Calculated properties

| Crystal | Symmetry | System | Functional | Remark | Result |
|---|---|---|---|---|---|
| Ir5InAl4 | P4/mmm, No. 123 | (101) facet, film 8.8 angstroms in thickness | DFT-r2SCAN | - | mean nearest-neighbour distance 2.501 Å; film thickness measured between the outermost atomic centers 8.266 Å; shortest interatomic contact 2.436 Å |
| Ca2RuZn3 | R-3m, No. 166 | Sr-on-Ca substitution (Sr_{Ca}), 1 of 8 replaced | optB86b-vdW | - | density of states N(E) averaged over approximately EF ± 0.4 eV 0.532 states/eV per atom |
| BaCoSO | P2_1/m, No. 11 | As-on-S substitution (As_{S}), 1 of 8 replaced | DFT-HSE06 | - | length of lattice vector a 4.009 Å; b-axis lattice constant 6.101 Å; unit-cell edge length c 6.728 Å; mean distance between the dopant and its 2 nearest neighbours 2.422 Å; relative change in mean atomic volume 0.803 % |
| RuAsSe | P2_1/c, No. 14 | (001) facet, film 5.7 angstroms in thickness | TASK | - | CBM depth below vacuum 4.83 eV |
| TiVAs | P4/nmm, No. 129 | (101) facet, film 9.5 angstroms in thickness | DFT-r2SCAN | - | surface energy γ 2.45 J/m² |
| Sc4SbTe3 | Pmm2, No. 25 | - | PET-OMat-S (machine-learned potential) | - | V/N 26.1 Å^3/atom |
| KNa2CrO4 | I-42m, No. 121 | (100) facet, film 14.4 angstroms in thickness | DFT-r2SCAN | - | maximum atom-resolved spin moment 0.845 μ_B |
| PdTeI | P4_2/mmc, No. 131 | (001) facet, film 5.6 angstroms in thickness | DFT-HSE06 | - | workfunction 5.12 eV |
| TaMn2Si | Fm-3m | (110) surface, 6.2 Å film | HISS | - | calculated energy band gap 0.00 eV |
| V3Au2 | I4/mmm, No. 139 | (110) facet, film 6.5 angstroms in thickness | TM | - | workfunction 4.72 eV |
| NbRh4Al5 | P4/mmm, No. 123 | (110) facet, film 6.3 angstroms in thickness | DFT-PBEsol | - | calculated energy band gap 0.00 eV |
| Ga4AlAs5 | Cm, No. 8 | (010) facet, film 6.0 angstroms in thickness | DFT-r2SCAN | - | ionization potential 5.34 eV |
| BaCuSn | C2/m, No. 12 | (110) facet, film 16.6 angstroms in thickness | DFT-HSE06 | - | density of states N(E) averaged over approximately EF ± 0.2 eV 0.300 states/eV per atom |
| niobium gallium carbide | R-3m, No. 166 | (11-20) facet, film 6.2 angstroms in thickness | DFT-HSE06 | - | density of states N(E) averaged over approximately EF ± 0.2 eV 0.456 states/eV per atom |
| Y3CuAl3Ge2 | P-62m, No. 189 | (10-10) facet, film 12.0 angstroms in thickness | DFT-r2SCAN | - | workfunction 3.03 eV |
| CaIn6Ga | P4/mmm | neutral In vacancy (site 1 of 2), 32-atom cell | DFT-PBEsol | - | density of states N(E) averaged over approximately EF ± 0.4 eV 0.474 states/eV per atom |
| SnSi2Ge3 | C2/m, No. 12 | (110) facet, H-capped slab of thickness 7.9 Å | DFT-HSE06 | - | calculated minimum vertical band gap 1.801 eV |
| InAl5PAs5 | P1 | neutral As vacancy (site 1 of 5), 36-atom cell, from the pure elements | DFT-r2SCAN | - | energy of formation 3.94 eV |
| Ti3Co2Cu3 | P-62m | - | r2SCAN+rVV10 | - | V/N 13.1 Å^3/atom |
| YSc4GaN6 | P3m1, No. 156 | - | DFT-r2SCAN | - | V/N 11.6 Å^3/atom |
| calcium nitride | C2/m, No. 12 | (001) facet, film 15.1 angstroms in thickness | DFT-HSE06 | - | ionization potential 2.72 eV |
| Zr2Al3 | Fdd2 | (100) surface, 11.9 Å film | DFT (LDA) | - | density of states N(E) averaged over approximately EF ± 0.2 eV 0.692 states/eV per atom |
| Mo2N3 | Cm, No. 8 | neutral interstitial C atom (C_{i}), 30 atoms per supercell | DFT-PBEsol | - | total spin magnetic moment of the cell 0.002 μ_B; maximum atom-resolved spin moment 0.001 μ_B |
| HfTaMn2 | P4/mmm, No. 123 | (110) facet, film 6.5 angstroms in thickness | DFT-PBEsol | doubtful | magnetization M 0.58 μB/atom |